DFT results

Ge1 Ir3 Ni2 Si4 (space group Amm2) by r²SCAN -> volume per atom 14.1 Å^3/atom
V3Mo4 (space group I4/mmm) by r2SCAN-L -> D(E) averaged from about 0.2 eV below to about 0.2 eV above E$_F$ 0.631 states/eV per atom
Ca1 O4 Pb3 (space group Cmmm) by LDA (remark: doubtful: it includes the strain energy of another functional's geometry) -> ΔE$_f$ -1.67 eV atom⁻¹
V2Ni (space group I4/mmm) by PET-OMat-S (machine-learned potential) (remark: doubtful: the cell is unstable against strain in DFT) -> single-crystal elastic constant C11 200.2 GPa, single-crystal elastic constant C12 222.2 GPa, single-crystal elastic constant C13 137.7 GPa, single-crystal elastic constant C33 264.9 GPa, single-crystal elastic constant C44 53.57 GPa
Al4 Ga4 S4 Se1 Te3 (space group P3m1) by r2SCAN+D3(BJ) -> electron effective mass 0.49 m_0
Hf3 Y4 (space group I4/mmm) by r²SCAN -> volume per atom 27.8 Å^3/atom
Co1 Ni4 Pt3 (space group Imm2), +1% biaxial strain parallel to (100) by PBEsol -> D(E) averaged from about 0.2 eV below to about 0.2 eV above E$_F$ 1.318 states/eV per atom, spin polarization near E$_F$ -60.68 %, maximum local spin moment 1.911 μB, strain energy E$_s$ 1.991 meV/atom, average of the two in-plane principal stresses (tension taken as positive) 2.651 GPa
HfFe4Zr (space group F-43m), on the lattice of HfFe4Pd by PBEsol+DMFT -> long-time d-shell moment in the paramagnet (maximum over sites) 0.757 μB, maximum equal-time d-shell moment 1.948 μB, effective mass enhancement 1.904
β-KrF$_2$ by mTASK -> hole effective mass (harmonic mean over directions) 2.692 m_0
ordered Sn$_{0.25}$Ge$_{0.125}$Si$_{0.625}$ (space group Amm2) by PBEsol -> G$_H$ 45.09 GPa, Hill Young's modulus E$_H$ 112.1 GPa, Poisson's ratio from the Hill-averaged bulk and shear moduli 0.243, empirical Vickers hardness estimate 6.808 GPa, longitudinal sound velocity v$_l$ (polycrystalline) 5.790 km s⁻¹
Ta6HfRu (space group Fmmm) by v2-sregTM -> D(E) averaged from about 0.4 eV below to about 0.4 eV above E$_F$ 1.014 states/eV per atom
F3 Li1 Na2 O3 W1 (space group R3) by HSE06 (remark: doubtful) -> hole effective mass (harmonic mean over directions) 5.824 m_0
Cr1 Sb2 Zr6 (space group P$\bar{6}$2m), under uniaxial strain of -1% in the [1$\bar{1}$00] direction by r²SCAN -> volume per atom 21.5 Å^3/atom
Mo1 N4 Ti2 Zr1 (space group R3m) by PET-MAD-S 1.6 (machine-learned potential) -> G$_H$ 113.3 GPa, Hill Young's modulus E$_H$ 294.5 GPa, single-crystal elastic constant C11 369.8 GPa, single-crystal elastic constant C12 133.5 GPa, single-crystal elastic constant C13 213.9 GPa, single-crystal elastic constant C33 355.3 GPa
YTa3O9 (space group Pnma) by PBEsol -> ΔE$_f$ -3.10 eV atom⁻¹
Co1 Ni1 Ru6 (space group Pm$\bar{3}$) by SevenNet-l3i5 (machine-learned potential) -> ΔE$_f$ 0.17 eV atom⁻¹
B4 C2 Co3 Rh1 Y2 (space group C222) by vdW-DF-cx (remark: doubtful: the average over energy may be far from the value at the Fermi level itself, and can even change the other way) -> D(E) averaged from about 0.4 eV below to about 0.4 eV above E$_F$ 0.711 states/eV per atom
Ag1 Pt5 (space group P4/mmm), (100) in-plane biaxial strain of +1.6%, no out-of-plane cell relaxation by r²SCAN -> D(E) averaged from about 0.2 eV below to about 0.2 eV above E$_F$ 1.374 states/eV per atom, strain energy E$_s$ 11.72 meV/atom, average of the two in-plane principal stresses (tension taken as positive) 7.146 GPa
Ba3 Bi2 P4 (space group C2/c) by r²SCAN -> ΔE$_f$ -0.75 eV atom⁻¹
Nb4 Rh5 V1 (space group P4/mmm) by GAM -> D(E) averaged from about 0.2 eV below to about 0.2 eV above E$_F$ 0.976 states/eV per atom
Mg3 Se3 Te1 Zn1 (space group Pmm2) by MN12-SX -> computed band gap 2.54 eV
C2 Hf3 Sc1 Se2 (space group P3m1), in the unit cell of ScHf$_3$C$_2$S$_2$ by r²SCAN -> D(E) averaged from about 0.2 eV below to about 0.2 eV above E$_F$ 0.293 states/eV per atom
La1 Pd6 Zr1 (space group P4/mmm) by r²SCAN -> length of lattice vector a 4.097 Å, cell parameter along the c axis 8.226 Å, ρ$_{calc}$ 10.45 g/cm3, ⟨d$_{NN}$⟩ 2.831 Å, shortest Zr nearest-neighbour distance 2.809 Å, distance from zirconium to the furthest atom in its first coordination sphere 2.897 Å
Fe1 Pt2 Zn1 (space group P4/mmm) by LDA -> net magnetization 0.84 μ_B/atom